ordered MgHf0.5Zr0.5TiO5 (space group Cm)
functional: MACE-MPA-0+D3(BJ) (machine-learned potential)
ΔEf: -3.30 eV/atom

(11-20) SnPbSTe surface (space group R3m), 6.6-Å-thick slab
functional: LDA
electron affinity χ: 4.33 eV

LaYAl2O6 (space group Imm2)
functional: GGA-PBE
length of lattice vector a: 5.341 Å
lattice parameter b: 7.552 Å
lattice constant c: 5.358 Å

(10-10) wurtzite CdTe surface (space group P63mc), 15.9-Å-thick slab
functional: RPBE+D3
VBM depth below vacuum: 5.17 eV
expt.: CdTe (F-43m): ionisation energy 5.78 eV

PtNi3Al4 (space group R3)
functional: GGA-PBEsol
length of lattice vector a: 6.583 Å
lattice constant c: 8.106 Å

FeAl, (110) film, about 8 Å thick, with Rh for the outermost Al
functional: r²SCAN
magnetic moment per atom: 1.61 μ_B/atom

(11-20) hexagonal FeTe surface, 8.0-Å-thick slab
functional: r²SCAN
calculated Eg: 0.00 eV

ordered BaI0.25Cl1.75 (space group Pm), neutral interstitial hydrogen atom, 24-atom cell, chemical potentials of the pure elements
functional: r²SCAN+D4
remark: doubtful: it includes the strain energy of another functional's geometry
energy of formation: 2.37 eV

Hg, (001) thin film, ≈8 Å thick, Hg → Zn substitution at the outermost Hg sites
functional: r²SCAN
remark: doubtful
DOS within ~0.2 eV of EF: 0.271 states/eV per atom

CsSbF6 (space group R-3), (11-20) surface, 3.8 Å film
functional: r²SCAN+D3(BJ)
remark: doubtful: it includes the strain energy of another functional's geometry
surface energy σ: 0.17 J m⁻²

Nb2Si3C5 (space group Imm2)
functional: GGA-PBEsol
ΔEf: 0.16 eV/atom

Hf3Se5S, atomically thin sheet
functional: r²SCAN
calculated maximum gap around the Fermi energy: 1.125 eV
calculated energy gap between occupied and unoccupied states: 1.125 eV